Simulation summary

Calculations on orthorhombic GeSi<sub>7</sub>W<sub>4</sub> in Amm2, No. 38 with optB88-vdW yield a density of electronic states g(E) within roughly 0.4 eV on either side of the Fermi level of 0.149 states/eV per atom.

Calculations on a (110)-oriented fluorite cadmium fluoride surface (7.5 Å thick) with HSE06@PBE yield a theoretical band gap E<sub>g</sub> of 5.2 eV. In experiments on bulk CdF2 (Fm-3m), the band gap is 8.0 eV (approximate value).

Calculations on tetragonal Cd<sub>2</sub>Te<sub>3</sub>Zn in I-4m2, No. 119 with PBEsol yield a heat of formation of -0.4 eV per atom.

With revPBE, we obtain for monoclinic lithium tantalate in C2/m, No. 12 (remark: doubtful) an effective mass of electrons of 8.49 m_e.

With PW91, we obtain for a neutral Si<sub>Ge</sub> center (site 3 of 3) in rhombohedral Ge<sub>3</sub>Si<sub>5</sub> in R3m, No. 160 (supercell size: 32 atoms, chemical potential limit: Si-rich) (remark: doubtful: it includes the strain energy of another functional's geometry) a ΔE<sub>f</sub> of 0.0 eV.

Calculations on trigonal N<sub>3</sub>TiVZr in P3m1, No. 156 with PBE yield a density of electronic states g(E) within roughly 0.2 eV on either side of the Fermi level of 0.502 states/eV per atom.

With PBEsol, we obtain for a 2D form of Bi<sub>2</sub>GeSb<sub>2</sub>SnTe<sub>8</sub> an enthalpy of mixing from the two-dimensional end members GeBiSbTe<sub>4</sub> and SnBiSbTe<sub>4</sub> of the same structure type of 1.912 meV atom⁻¹.

With r2SCAN, we obtain for a (010)-oriented monoclinic GeO<sub>4</sub>Sn surface in P2<sub>1</sub>/c, No. 14 (9.8 Å thick) an electron affinity of 6.3 eV.

Calculations on cubic Br<sub>12</sub>CdCs<sub>4</sub>Pb<sub>3</sub> in Im-3m, No. 229 with HSE06@PBE yield a theoretical band gap E<sub>g</sub> of 2.2 eV.

Calculations on the (100) surface of BaCdPF in P4/nmm (8.7 Å film) with HSE06 yield an electron affinity of 2.2 eV.

Calculations on a (001)-oriented orthorhombic MoW surface in Imma, No. 74 (18.0 Å thick) with LDA yield a density of electronic states g(E) within roughly 0.2 eV on either side of the Fermi level of 0.656 states/eV per atom.

Calculations on orthorhombic SSiTe in I2<sub>1</sub>2<sub>1</sub>2<sub>1</sub>, No. 24 with mBJ yield an effective mass of electrons of 0.55 m_e.

Calculations on a (10-10)-oriented trigonal As<sub>2</sub>MoV surface in P-3m1, No. 164 (11.4 Å thick) with PBE yield a density of electronic states g(E) within roughly 0.2 eV on either side of the Fermi level of 0.787 states/eV per atom.

Calculations on a neutral Si vacancy (site 1 of 2) in GeSi5N8 in I-4 (28-atom cell) with PBE yield an average nearest-neighbor outward relaxation at the defect site of 0.126 Å and a largest atomic shift in the host crystal of 0.204 Å.

With PBEsol, we obtain for a (11-20)-oriented trigonal BGaN<sub>2</sub> surface in P3m1, No. 156 (5.7 Å thick) an electron affinity of 3.3 eV.

With PBEsol, we obtain for monoclinic N<sub>5</sub>Sc<sub>4</sub>Y in C2/m, No. 12 a heat of formation of -2.0 eV per atom.

Calculations on a (001) film of Rb2CaH4 (about 15 Å thick, with F for the outermost H) with PBEsol yield a valence band maximum below the vacuum level of 3.7 eV.

With PBEsol, we obtain for a (100)-oriented orthorhombic AsNbPTa surface in Imm2, No. 44 (6.7 Å thick) a surface formation energy of 2.6 J/m2.

Calculations on a 2D form of trigonal GaInS<sub>2</sub> in P-3m1, No. 164 (3 monolayers) with HSEsol (remark: doubtful) yield an electron affinity of 4.1 eV.

Calculations on a (11-20)-oriented hexagonal AsPt surface in P6<sub>3</sub>/mmc, No. 194 (7.8 Å thick) with PBE yield an electron work function of 4.3 eV.

Calculations on a 2D form of HfS<sub>6</sub>Zr<sub>2</sub> with r2SCAN yield a max. Γ phonon freq. (computed cell) of 341.9 cm^-1.

With optB88-vdW+U, we obtain for a 2D form of CuO<sub>2</sub>Sn (remark: doubtful) a density of electronic states g(E) within roughly 0.4 eV on either side of the Fermi level of 0.363 states/eV per atom.

With mBJ, we obtain for a N<sub>O</sub> center (next to 1 La and 2 Y) in monoclinic lanthanum yttrium oxide in Cm, No. 8 (11.1% N doping) (remark: doubtful) a theoretical largest gap near E<sub>F</sub> of 2.512 eV.

Calculations on a neutral S<sub>Se</sub> center (site 3 of 5) in trigonal Hf<sub>3</sub>SSe<sub>5</sub> in P3m1, No. 156 (36-site supercell) with PBE+D3(BJ) yield a theoretical largest gap near E<sub>F</sub> of 0.300 eV and a theoretical HOMO-LUMO energy gap ΔE<sub>HL</sub> of 0.300 eV.